Calculated properties

| Crystal | Space group | Functional | Remark | ΔH_mix relative to Hf3NiC (Cmcm) and Hf3NiO (Cmcm) [meV per atom] |
|---|---|---|---|---|
| Hf6Ni2CO | C2/m, No. 12 | HSE06 hybrid DFT | doubtful: it includes the strain energy of another functional's geometry | -28.52 |